Calculated properties

According to HSE06 on r²SCAN geometries, an In atom (bonded to 4 O; 2.18 Å from the defect) at an O vacancy (charge 0; the missing O was bonded to 1 In, 1 Ga and 1 Zn; nearest metals Ga at 1.4 Å, Zn at 1.8 Å, In at 2.2 Å, Zn at 3.0 Å and In at 3.5 Å) in amorphous InGaZnO4 with a low mass density of 5.24 g cm⁻³ (remark: such values missed their lab check, which had only other elements; a learned potential made the glass) has a C_Q(¹¹⁵In) of 296 MHz.